Simulation summary

With r2SCAN, we obtain for Sc₄Ir₃Hg₂ (Cmmm, orthorhombic) a calculated band gap of 0.00 eV.